Compound, Symmetry, Case, Functional, Remark, Energy of the overall reaction per atom removed [eV]
solid Y2O3, Ia-3, "etch reaction 1/2 Y2O3(s) + 3 HCl(g) + DME(g) → YCl3(DME)(g) + 1.5 H2O(g) (DME = 1,2-dimethoxyethane)", HSE06-D3(BJ)//r2SCAN+rVV10, only r2SCAN+rVV10 has a lab check's verdict, -0.79